DFT results

C substituting for Si at the (113) twin boundary in C54 TiSi2, 1.4 solute atoms per nm², with a the shortest axis and c the longest by RPBE (remark: not checked against measurements) => segregation energy from the same sort of site in bulk TiSi2 (negative if bound) (most stable site) -1.64 eV